Simulation summary

At the r²SCAN level, a neutral vanadium monovacancy in VPt6Pd (#123) (32-atom supercell) shows a density of states within about 0.4 eV of the Fermi level of 1.030 states/eV per atom.
According to rev-vdW-DF2, Nb4GaC3 (#194) has a density of states within about 0.4 eV of the Fermi level of 0.304 states/eV per atom.
According to PET-OMat-S (machine-learned potential), K6AsBi (#187) has a lowest optical phonon at the zone centre (negative if imaginary) of 34.18 cm⁻¹.
According to PBEsol, Hg2Mg2BeSe3Te2 (#8) has a shear modulus (Hill average) of 16.41 GPa, a Young's modulus (Hill average) of 44.13 GPa, a highest zone-centre vibration of the computed cell of 482.3 cm⁻¹, a median energy of the optical transitions of 4.121 eV, an energy of mixing from Hg2Be3Se3Te2 and Hg2Mg3Se3Te2 in the Cm structure of 24.85 meV/atom and a Poisson's ratio (Hill average) of 0.345.
At the LAK level, HfGeO4 (#125) shows a computed band gap of 4.84 eV.
According to PBEsol, a (1 0 0) slab of RbKSc2As2O (#107) (slab thickness = 6.5 Å) has a surface energy of 0.92 J/m2.
At the r²SCAN+SOC level, ZrPt6Ag (#123) shows a formation energy of -0.55 eV/atom.
At the r²SCAN level, a (0 0 1) slab of Co3PdNi (#63) (slab thickness = 8.1 Å) shows a density of states within about 0.2 eV of the Fermi level of 0.840 states/eV per atom, a spin polarisation near the Fermi level of -66.08 % and a largest spin moment on one atom of 2.134 μB.
According to r²SCAN, a neutral Bi monovacancy (6-fold site) in Au2Bi3 (#194) (30-atom supercell) has a mean outward shift of the defect site's first shell of neighbours of 0.135 Å and a largest shift of a host atom of 0.189 Å.
At the PBEsol level, a neutral Co antisite on the Ir site in W6IrCo (#200) (supercell size: 32 atoms, reference: pure elements) shows a formation energy of 0.49 eV.
According to r²SCAN, the (11-20) surface of HNiOCl (P63mc) (6.6 Å film) has a largest spin moment on one atom of 1.654 μB.
At the TM level, Cd substituting for Al in AuAl (Cmcm) (1 in 12) (remark: doubtful: it includes the strain energy of another functional's geometry) shows a substitution energy of 0.47 eV.
According to HSE06, a (1 1 0) slab of Pd2AgGa (#123) (slab thickness = 4.1 Å) (remark: doubtful) has a density of states within about 0.2 eV of the Fermi level of 0.442 states/eV per atom.
At the PBEsol level, a neutral Si antisite on the In site in a sheet of InSiS3 (30-atom supercell) (remark: doubtful) shows a work function of 4.66 eV.
According to PBEsol, a neutral Sc vacancy (8-fold site) in Sc4IrPt2Zn (R-3m) (32-atom cell) has a density of states within about 0.4 eV of the Fermi level of 0.520 states/eV per atom.
According to rVV10, Pt2NiPdS8 (#2) has a density of states within about 0.4 eV of the Fermi level of 0.322 states/eV per atom, a shear modulus (Hill average) of 33.36 GPa, a Young's modulus (Hill average) of 83.46 GPa, a highest zone-centre vibration of the computed cell of 335.5 cm⁻¹, an energy of mixing from PtNiS4 and PtPdS4 in the C2/m structure of 1.998 meV/atom and a Poisson's ratio (Hill average) of 0.251.